DFT results

- Si in Fd-3m, No. 227, Pb dopant on the Si lattice site at the Shockley partial with 90° between its line and Burgers vector, Burgers vector 1/6⟨112⟩, line along ⟨110⟩, glide plane (111), core structure: glide set, with the double-period reconstruction, one defect per 15.4 Å of line: HSE06 on r2SCAN geometries (remark: the same calculation in r2SCAN missed its lab check) Eb to the dislocation (q = 0, Eb > 0 attractive) 0.62 eV